DFT results

PET-OMat-S (machine-learned potential) predicts that barium iron oxide (BaFe2O6) (P-31m, No. 162) (remark: not the ground state) has a shear modulus (VRH average) of 37.50 GPa, a Young's modulus (Voigt–Reuss–Hill average) of 98.43 GPa, an elastic stiffness c11 of 161.5 GPa, an elastic stiffness c12 of 67.27 GPa, an elastic stiffness c13 of 54.22 GPa and an elastic stiffness c33 of 123.4 GPa. DFT-LDA predicts that ordered Ba0.8Ca0.2Te (R-3m, No. 166) has a heat of formation of -1.76 eV per atom. r²SCAN gives Sr2Lu2Cu2Se3S3 (Cm, No. 8) (+3% uniaxial strain along [010]) a maximum first-shell bond length around lutetium of 3.368 Å and an average lateral strain of -0.708 %. GGA-PBEsol predicts that K2GeSeTe (P21/m) (remark: doubtful) has a mean clamped-ion dielectric constant of 6.767 and a static refractive index n(0) averaged over directions of 2.601. r²SCAN gives cadmium mercury zinc telluride (CdHg4Zn3Te8) (P3m1, No. 156) a calculated density of 6.736 g/cm3, an average nearest-neighbor distance of 2.750 Å, an a of 4.509 Å, a unit-cell parameter c of 29.85 Å and an average of the 4 shortest interatomic distances from the Te site of 2.776 Å. r²SCAN gives Sc4In2CN (P-3m1, No. 164) an intrinsic resistivity at 300 K of 27.6 micro-ohm cm. HSE predicts that intermetallic SrIrZn2 (R3m, No. 160) (remark: without LO-TO splitting) has a highest-frequency Γ mode without LO–TO splitting of 223 cm⁻¹. GGA-PBEsol gives Sc2N (P63mc) a heat of formation of -1.38 eV per atom. PET-OMat-S (machine-learned potential) predicts that intermetallic LaAuAl (Imm2, No. 44) has an atomic volume of 23.8 Å³/atom. mBEEF gives intermetallic Nb5VMo2 (C2, No. 5) (-4.5% uniaxial strain along [100]) a DOS within ~0.2 eV of EF of 0.913 states/eV per atom, a strain energy of 18.00 meV per atom and a σ_uniaxial (tensile > 0) of -9.293 GPa. GGA-PBEsol predicts that TaSi (Cmcm) has a heat of formation of -0.48 eV per atom. PET-OMat-S (machine-learned potential) predicts that intermetallic NbW (Fd-3m, No. 227) (-1% uniaxial strain along [001]) (remark: without LO-TO splitting) has a highest-frequency Γ mode without LO–TO splitting of 245 cm⁻¹.